{"formula": "YbIr2", "sg": "Fd-3m", "xc": "DFT-r2SCAN", "small-sphere absorption in water over the 400–700 nm range [μm²/μm³]": 12, "small-sphere absorption in water over the 700–1350 nm range [μm²/μm³]": 2.6}
{"formula": "Pd7Co", "sg": "Fm-3m, #225", "xc": "DFT-r2SCAN", "small-sphere absorption in water over the 400–700 nm range [μm²/μm³]": 16, "small-sphere absorption in water over the 700–1350 nm range [μm²/μm³]": 3.2}